First-principles data

[r2SCAN+rVV10] ZnGa2Se4 (zinc selenogallate) (P-42m): computed band gap = 1.72 eV [expt.: ZnGa2Se4 (phase not stated): band gap 2.2 eV (298 K, approximate)]